First-principles data

crystal & functional & remark & intrinsic forward barrier from the minimum immediately before the transition state [eV] & reverse activation energy relative to the adjacent product-side local minimum [eV] \\
\hline
reaction CH$_{2}$CH* + O* → C$_{2}$H$_{2}$* + OH* on the Ru(10-15) surface & non-spin-polarized r2SCAN+rVV10//rev-vdW-DF2 & the same calculation in rev-vdW-DF2 missed its lab check; these minima needn't be the lowest & 0.736 & 0.333 \\